Be2F2O4S in C2 by DFT-r2SCAN -> theoretical bandgap energy 7.9 eV
CsFeVO4 in I-4 by DFT-PBE -> net magnetic moment μ 0.6 μ_B/atom
Ba3SnN in Pm-3m by r2SCAN+rVV10 -> formation energy per atom -0.7 eV/atom
Co3Ni7Si2 in P-3m1 by DFT-r2SCAN -> bulk elastic modulus 228 GPa
Ni2Np in Fd-3m by DFT-r2SCAN -> net magnetic moment μ 0.0 μ_B/atom; vs experiment: saturation moment per atom 0.333 μB (cubic Laves phase (MgCu2 type), magnetization)
HoAlSn in Cmcm by DFT-r2SCAN (remark: 4f moments left out) -> net magnetic moment μ 0.0 μ_B/atom
AlH6K2Na in Fm-3m by AFQMC on cohesion (against r2SCAN) -> AFQMC correction to the cohesive energy 0.02 eV/atom
SrNiIrSb2 in P4/nmm by DFT-r2SCAN -> rigidity modulus 23 GPa, elastic modulus (E) 65 GPa
CrGeTa in P4/nmm by DFT-r2SCAN -> bulk elastic modulus 167 GPa
CCuN in Cmc2_1, no spin by DFT-r2SCAN -> volume 13 A^3/atom
Bi2Cl3I3 in C2 by DFT (LDA) -> formation energy per atom -0.8 eV/atom
C4CoLiSc2 in Immm by DFT-r2SCAN -> mass per unit volume 4.01 g/cc, atomisation energy per atom 5.87 eV/atom, density of states at the Fermi level 0.242 per eV per atom
Hf3Ni20Si6 in Fm-3m by DFT-r2SCAN -> mass per unit volume 9.00 g/cc, atomisation energy per atom 5.33 eV/atom, density of states at the Fermi level 0.237 per eV per atom
F12MnSb2 in P-1 by r2SCAN+U+rVV10 -> transport spin polarization for the optimal current direction 0.0 %, maximal altermagnetic spin-splitting energy 0.00 eV, avg. altermagnetic splitting ΔE_avg 0.000 eV
Al2CoCs2O5 in R-3m by r2SCAN+U -> theoretical Eg^dir 2.18 eV
AgAsF7 in P2_1/m by DFT-r2SCAN -> net magnetic moment μ 0.0 μ_B/atom